First-principles data

Compound	Case	Method	Remark	Calculated transition-state band gap at Γ [eV]
amorphous SiOCN with 11% H (modelled as Si40O40N18C10H14)	reaction Si-C + HBr → Si-Br + H-C of one molecule with one Si-C bond, at one 2.03 Å bond picked for a low transition state, with the attacked Si bonded to 1 O, 1 N and 2 C, and the leaving C to 4 Si at angles of 99°, 115° and 116° to the bond	r2SCAN+rVV10	the glass is a bond-switching model; the highest of 2 saddles	3.83